GGA-PBE run on InZr2C MAX phase in #194, neutral vacant In site, 32-atom supercell, elemental reference states (remark: doubtful: it includes the strain energy of another functional's geometry) finished: ΔEf = 2.5 eV